DFT results

| compound | case | theory | remark | vertical level above valence band of amorphous InGaZn4O7 (charge +1 to +2) [eV] | relaxation energy after the vertical transition (charge +1 to +2) [eV] | mass-weighted displacement ΔQ between the charge states (+2/+1) [amu^½ Å] |
|---|---|---|---|---|---|---|
| interstitial Ga near the interface of amorphous Al2O3 on amorphous InGaZn4O7 | 4.7 Å into the amorphous Al2O3 from interface 1, bonded to 5 O at charge +3, bonded to 1 Al + 2 O at charge +1 | HSE06 | one site in one model; a metastable level; not converged with the cell's size; this method missed its lab check; includes rebonding | 0.47 | 1.67 | 4.1 |